DFT results

Task: estimate the r²SCAN+rVV10 result for Sb2SeS2 [C2/m].
Answer: ratio of bulk to shear moduli (K/G) 1.91, P-wave velocity V_P 2.69 km s⁻¹, v_t 1.49 km s⁻¹, average speed of sound 1.66 km s⁻¹, Debye temp. 166 K and minimum lattice thermal conductivity 0.35 W m⁻¹ K⁻¹

Task: estimate the r²SCAN+rVV10 result for chromium antimony triselenide (CrSbSe3) [P2_1/m].
Answer: Cr-site V_zz 0.74 ×10²¹ V/m², EFG asymmetry (Cr) 0.74, Cr quadrupolar coupling constant C_Q (absolute value) 2.68 MHz, highest nuclear quadrupole resonance frequency of chromium 1.46 MHz, Sb-site V_zz -12.1 ×10²¹ V/m² and EFG asymmetry (Sb) 0.27